First-principles data

silicon carbodiimide nitride (Si$_2$CN$_4$) in Aea2, Sb-on-C substitution (Sb$_{\mathrm{C}}$)
functional: DFT-r2SCAN
shortest Sb–N bond length, q = -2: 1.97 angstrom
off-center distance of the Sb dopant, charge state -2: 1.25 angstrom
shortest Sb–N bond length, q = -3: 1.94 angstrom
off-center distance of the Sb dopant, charge state -3: 0.99 angstrom